Calculated properties

Calculations on a freestanding (001)-oriented monoclinic Hf0.5Zr0.5O2 (P21/c) thin film with a thickness of 6 cation layers (2×1 cell with Hf and Zr in alternating planes, unpassivated surfaces, 2 Gd replacing Hf and 1 O vacancy per 53-Å² cell, dopants centrally placed) with r2SCAN on r2SCAN+rVV10 geometries (remark: not checked against measurements) yield a doping reaction energy (reactant: bixbyite Gd2O3, by-product: monoclinic HfO2) of 0.513 eV per Gd.
Calculations on a bilayer of GaSe-type Ga2SeTe (Se-Ga-Ga-Te from the bottom) midway between AbbA BaaB and AbbA CbbC stacking (stacking order: bottom → top, anions: uppercase) with r2SCAN+rVV10 (remark: not checked against measurements) yield a relative stacking energy (reference: AbbA BaaB) of 15.98 meV per unit cell, a d_int (distance between the layers' facing atomic planes) of 3.551 Å and a change in electrostatic potential from the bottom vacuum to the top vacuum of 687.1 mV.
Calculations on Ge diffusion by exchange with a vacancy in Al3 Ru2 (I4/mmm, no. 139) (occupying the Al lattice site, associated with a missing Al atom) with RPBE on r2SCAN geometries (remark: not checked against measurements) yield an impurity–vacancy binding energy (positive if attractive) of 0.14 eV.
With HSE06 ΔSCF on r2SCAN geometries, we obtain for an O atom (neighbours In at 2.09 Å (which has 6 O), In at 2.12 Å (6 O), In at 2.16 Å (6 O), In at 2.26 Å (6 O)) in non-crystalline In2O3 (pristine structure from quench run 6) (remark: not checked against measurements; a learned potential made the glass) a ΔEB(O 1s) with respect to the pristine-film O average of -0.10 eV.
Calculations on a bilayer of GaSe-type Ga2SSe (S-Ga-Ga-Se from the bottom) on ZrS2 midway between AbC AbbA and AbC BccB stacking (sites labeled bottom to top, uppercase for anions and lowercase for cations, strained to the same lattice parameter) with DFT (LDA) (remark: not checked against measurements) yield an energy relative to AbC AbbA stacking of 27.62 meV per unit cell, a d_int (distance between the layers' facing atomic planes) of 3.008 Å and a change in electrostatic potential from the bottom vacuum to the top vacuum of 305.6 mV.
With B3LYP-D4/C-PCM, we obtain for the first transition state in the aqueous oxidation of the Si-Si bond of Si(SiH3)F2-SiH3 (a cluster model of silicon) by H2O2 (1 further explicit water, etchant at 1 mol/L, multistep oxidation; at this point: Si-O forms) a r(Si–Si_leaving) of 2.367 Å, a magnitude of the imaginary vibrational frequency of 72 cm^-1, an internuclear distance of the nascent Si–O bond of 1.968 Å and an angle θ between the incipient bond and the bond to the leaving group (LG) of 143 degrees.
With LAK on r2SCAN geometries, we obtain for β-Ga2O3 (C2/m) with As on 4.17% of the Ga sites (1.6×10²¹ cm⁻³) (periodic array of neutral dopants, site beside 6 O, at the undoped r2SCAN lattice, site symmetry m, no spin-orbit coupling) (remark: not checked against measurements; another form is close in energy, and other methods may prefer it; one dopant per cell can't show mixed charge states) a number of free carriers each dopant contributes to the host bands of 0.00.
With DFT-r2SCAN, we obtain for a N atom occupying an O lattice site in HfSiO4 (hafnium silicate) (I41/amd, no. 141) (spin magnetic moments of 1 and 0 μB in charge states +2 and +1, respectively, metastable in charge state +1) (remark: one charge is never the lowest (negative U); the same atoms are lower as another defect; such values missed their lab check) an accepting-mode phonon energy ħΩ for charge state +2, along the +2/+1 configuration coordinate of 39 meV, an energy released on relaxing charge state +1 from the equilibrium geometry of charge state +2 to its own of 1.24 eV, a Huang–Rhys factor on the q = +1 potential energy surface, starting from the q = +2 structure of 26, an accepting-mode phonon energy ħΩ for charge state +1, along the +2/+1 configuration coordinate of 40 meV and a full width at half maximum of the emission band at 0 K for electron capture at charge +2 of 0.61 eV.